1. intermediate minimum on the potential energy surface for the gas-phase ligand exchange TaCl5 + AlH(CH3)2 → TaHCl4 + Al(CH3)2Cl, singlet, both breaking and forming bonds present: PBE0-D3(BJ)//ωB97X-D3(BJ) (remark: not checked against measurements) enthalpy relative to the separated reactants at 298 K -139.2 kJ mol⁻¹
2. gas-phase ion-pair process e⁻ + Fe(O2CH)2 → Fe(O2CH)⁺ + O2CH⁻ + e⁻: r2SCAN-D4//ωB97X-D3(BJ) (remark: not checked against measurements) reaction threshold energy from thermochemistry at 0 K 8.87 eV